DFT results

RbMg3CdSb3 (Pmm2)
functional: r²SCAN+rVV10
minimum Mg–Sb interatomic distance: 2.81 Å
minimum Cd–Sb interatomic distance: 2.83 Å
minimum Rb–Sb interatomic distance: 3.96 Å